Calculated properties

PET-OMAD-S (machine-learned potential) run on CdO (cadmium oxide) [R3m] finished: energy relative to the zinc blende structure = -7.40 meV/atom
rSCAN run on wurtzite BP [P63mc] (remark: doubtful: it includes the strain energy of another functional's geometry) finished: energy relative to the zinc blende structure = 14.06 meV/atom
WC run on GaSb (gallium antimonide) [Fm-3m] (remark: doubtful: it includes the strain energy of another functional's geometry) finished: energy relative to the zinc blende structure = 150.6 meV/atom
r²SCAN run on wurtzite magnesium telluride finished: energy relative to the zinc blende structure = -0.83 meV/atom